Hf₂ZrSn₃Se₁₂, sheet by SevenNet-0 (machine-learned potential) => mixing enthalpy ΔH_mix with respect to HfSnSe₄ and ZrSnSe₄ in the same 2D structure 0.124 meV atom⁻¹
Ta3Nb4VC8 (Cm) by MACE-MPA-0 (machine-learned potential) => V/N 11.5 A^3/atom
TiMo₃CN (Imm2, No. 44), (010) surface plane, d_slab = 4.2 Å by GGA-PBEsol => mean distance to the closest neighbouring atom 2.083 Å, height difference between the highest and lowest nuclei in the film 2.836 Å, shortest nearest-neighbor distance 2.053 Å
ordered Mg₀.₅Cd₀.₅SnO₃ (R3, No. 146), vanadium atom occupying a Sn lattice site (site 1 of 2), site fraction 1/8 by r²SCAN => net μ_spin per cell 1 μB, maximum spin magnetic moment on a single atom 0.786 μB
orthorhombic NaO₄Cl (Cmcm, No. 63), (001) surface plane, d_slab = 7.1 Å by GGA-PBEsol => mean distance to the closest neighbouring atom 1.605 Å, height difference between the highest and lowest nuclei in the film 5.985 Å, shortest nearest-neighbor distance 1.443 Å
Ta₃Nb₃CN₅ (Pm, No. 6) by MACE-MPA-0 (machine-learned potential) => bulk modulus 316 GPa
ordered In₀.₅Al₀.₅BP₂ (R3m, No. 160), neutral vacancy on the In sublattice (V_{In}), 32-site supercell by r²SCAN => average outward displacement of the defect's nearest neighbors -0.522 Å, largest displacement of a host atom 0.740 Å
RbAsF₆ (R3̄, No. 148), neutral O in an interstitial position (Oᵢ), 24-atom host supercell, chemical potentials taken from the elemental phases by r²SCAN+D4 => defect formation enthalpy ΔHf 2.50 eV
θ-Al2O3 (C2/m), (001) surface, 11.0 Å film by GGA-PBE => ionization potential 6.55 eV
alpha-CaF₂, (111) surface plane, d_slab = 15.9 Å by WC => EA 1.36 eV
reidite (ZrSiO₄), (001) surface plane, d_slab = 10.6 Å by MACE-MPA-0 (machine-learned potential) => surface energy σ 0.82 J m⁻²
Mo₃TlSe₃ (P6₃/m, No. 176), (0001) surface plane, d_slab = 11.2 Å by GGA-PBEsol => surface energy σ 1.02 J m⁻²